Task: estimate the MACE-MPA-0+D3(BJ) (machine-learned potential) result for tetragonal ordered Zr0.5Ti0.5O2 in I4_1/amd (ε_biax = +1% in the (100) plane).
Answer: energy relative to the unstrained cell 3.026 meV/atom and mean in-plane stress, positive in tension 3.759 GPa

Task: estimate the GGA-PBE result for cubic Au-Pb-Bi compound Au4PbBi in F-43m (ε_biax = -1.6% in the (001) plane) (remark: doubtful).
Answer: energy relative to the unstrained cell 1.169 meV/atom

Task: estimate the HSE result for Ba2Al4AsP3 in P21 (-1.5% uniaxial strain along [100]) (remark: doubtful: it includes the strain energy of another functional's geometry).
Answer: energy relative to the unstrained cell 0.121 meV/atom

Q: What does MACE-MPA-0 (machine-learned potential) give for tetragonal neodymium iron silicide NdFeSi in P4/nmm (ε_biax = -3% in the (001) plane)?
A: The energy relative to the unstrained cell is 16.07 meV/atom and the mean in-plane stress, positive in tension is -4.382 GPa.

Task: estimate the GFN1-xTB (tight binding) result for rhombohedral ordered AlP0.75As0.25 in R3m (uniaxial strain ∥ [1-100]: -3%, transverse dimensions constant).
Answer: energy relative to the unstrained cell 7.840 meV/atom and uniaxial stress, positive in tension -4.000 GPa

Q: What does PET-OMAD-S (machine-learned potential) give for monoclinic ordered Hf0.5Zr0.5O2 in Pc (ε_biax = -0.8% in the (001) plane)?
A: The energy relative to the unstrained cell is 1.682 meV/atom and the mean in-plane stress, positive in tension is -3.053 GPa.

Q: What does CHGNet 0.3.0 (machine-learned potential) give for orthorhombic Ni-Pd-In compound Ni2PdIn3 in Cmmm (+3% (001) biaxial strain, out-of-plane dimension fixed)?
A: The energy relative to the unstrained cell is 21.56 meV/atom and the mean in-plane stress, positive in tension is 5.524 GPa.

Task: estimate the MACE-MPA-0 (machine-learned potential) result for cubic Li-Mg-Ag compound LiMg2Ag in Fm-3m (uniaxial [111] strain of +1.5%).
Answer: energy relative to the unstrained cell 1.076 meV/atom and uniaxial stress, positive in tension 1.214 GPa

Task: estimate the PET-MAD-S 1.6 (machine-learned potential) result for monoclinic ordered SrGa1.5Al2.5 in P2 (uniaxial strain ∥ [001]: -3.6%, transverse dimensions constant).
Answer: energy relative to the unstrained cell 10.35 meV/atom and uniaxial stress, positive in tension -4.491 GPa

Q: What does GGA-PBEsol give for α-CsSnI3 in Pm-3m (-1% uniaxial strain along [001])?
A: The energy relative to the unstrained cell is 0.717 meV/atom and the uniaxial stress, positive in tension is -0.465 GPa.

Q: What does GGA-PBEsol give for rhombohedral ordered Cd0.25Hg0.25Zn0.5Te in R3m (ε_biax = +0.75% in the (0001) plane)?
A: The energy relative to the unstrained cell is 0.786 meV/atom and the mean in-plane stress, positive in tension is 0.603 GPa.

Q: What does SevenNet-0+D3(BJ) (machine-learned potential) give for γ-GaSe in R3m (ε_biax = +1% in the (0001) plane)?
A: The energy relative to the unstrained cell is 1.544 meV/atom and the mean in-plane stress, positive in tension is 0.980 GPa.